Simulation summary

[PET-MAD-S 1.6 (machine-learned potential)] Zr3TiN2 (space group Amm2), (010) surface, 15.4 Å film: surface formation energy = 2.3 J/m²
[MACE-MPA-0 (machine-learned potential)] SnGe2Se2Te(11-20) surface (space group P3m1), t_film = 6.2 Å: surface formation energy = 0.3 J/m²
[PBE] niobium diphosphide(100) surface (space group C2/m), t_film = 15.4 Å (remark: doubtful: it includes the strain energy of another functional's geometry): surface formation energy = 2.2 J/m²
[r2SCAN+D3(BJ)] HfZrO4 (space group Pmmn), (100) surface, 5.4 Å film: surface formation energy = 2.2 J/m²
[PBEsol] CdO (space group Fm-3m), (110) surface, 8.3 Å film: surface formation energy = 1.4 J/m²; vs expt.: CdO (Fm-3m): mean surface energy = 0.5 J/m² (rough surface enthalpy from heat of dissolution of powder, heat of solution calorimetry)
[PET-OMat-S+D3(BJ) (machine-learned potential)] sphalerite zinc telluride(110) surface, t_film = 6.6 Å: surface formation energy = 0.5 J/m²; vs expt.: surface energy = 0.56 J/m² ((110) face, fracture energy, fracture experiments)
[WC] phi-AgIn2(101) surface, t_film = 8.9 Å (remark: doubtful: it includes the strain energy of another functional's geometry): surface formation energy = 0.7 J/m²
[PBEsol] ε-tantalum nitride(10-10) surface (space group P-62m), t_film = 12.0 Å: surface formation energy = 3.0 J/m²
[PBEsol] rhombohedral Sb (space group R-3m), (0001) surface, 11.0 Å film: surface formation energy = 0.3 J/m²
[PET-OMAD-S (machine-learned potential)] ZrHfSi2(010) surface (space group P21/m), t_film = 3.8 Å: surface formation energy = 2.0 J/m²
[PBE] CoFe(010) surface (space group Cmmm), t_film = 12.1 Å: surface formation energy = 2.3 J/m²
[r2SCAN] CdZnSeTe(11-20) surface (space group R3m), t_film = 12.7 Å: surface formation energy = 0.2 J/m²
[r2SCAN] Pt3Hg(111) surface (space group Pm-3m), t_film = 4.6 Å: surface formation energy = 1.2 J/m²
[LDA] Hg2PBr(11-20) surface (space group R3m), t_film = 6.5 Å: surface formation energy = 0.3 J/m²
[PBEsol] HfWO4(010) surface (space group Cmmm), t_film = 3.5 Å: surface formation energy = 1.2 J/m²
[PBE] FeB-type titanium monosilicide(100) surface (space group Pnma), t_film = 9.7 Å (remark: doubtful: it includes the strain energy of another functional's geometry): surface formation energy = 2.4 J/m²
[PBEsol] AgCuAl (space group P3m1), (11-20) surface, 7.0 Å film: surface formation energy = 1.2 J/m²
[PBE] SrCu2O3(100) surface (space group Cmmm), t_film = 6.0 Å: surface formation energy = 0.8 J/m²
[LDA] TiTaWMo(010) surface (space group Cmm2), t_film = 4.5 Å: surface formation energy = 2.8 J/m²
[r2SCAN] WTiC2(11-20) surface (space group R-3m), t_film = 9.1 Å (remark: doubtful: it includes the strain energy of another functional's geometry): surface formation energy = 3.1 J/m²
[PET-MAD-S 1.6 (machine-learned potential)] RbLiS(100) surface (space group P4/nmm), t_film = 13.1 Å: surface formation energy = 0.4 J/m²
[PBE] In2GaAlN4(11-20) surface (space group R3m), t_film = 5.0 Å (remark: doubtful: it includes the strain energy of another functional's geometry): surface formation energy = 1.4 J/m²
[PBEsol] CuInPI(11-20) surface (space group R3m), t_film = 10.3 Å (remark: doubtful: it includes the strain energy of another functional's geometry): surface formation energy = 0.5 J/m²
[MACE-MPA-0 (machine-learned potential)] NiAs-type vanadium phosphide(10-10) surface (space group P63/mmc), t_film = 5.3 Å: surface formation energy = 1.6 J/m²
[LDA] CoNiSnSi(110) surface (space group P4mm), t_film = 4.5 Å: surface formation energy = 1.1 J/m²
[vdW-DF] AlZr(11-20) surface (space group P-6m2), t_film = 9.2 Å (remark: doubtful: it includes the strain energy of another functional's geometry): surface formation energy = 1.2 J/m²
[rigid-ion Morse (force field)] SnGeO4(001) surface (space group P21/c), t_film = 7.7 Å: surface formation energy = 1.9 J/m²
[r2SCAN] Ta6Mo (space group C2/m), (001) surface, 21.7 Å film (remark: doubtful: it includes the strain energy of another functional's geometry): surface formation energy = 3.0 J/m²
[PBEsol] GaBNSb (space group R3m), (11-20) surface, 7.0 Å film: surface formation energy = 0.5 J/m²
[PBEsol] KAg2SbTe4(100) surface (space group I-42m), t_film = 11.0 Å: surface formation energy = 0.2 J/m²
[PET-OMat-S (machine-learned potential)] VW2Si6(001) surface (space group Immm), t_film = 9.5 Å: surface formation energy = 2.6 J/m²
[AM05] Li2RhPtGa4 (space group R-3m), (10-10) surface, 5.0 Å film (remark: doubtful: it includes the strain energy of another functional's geometry): surface formation energy = 1.2 J/m²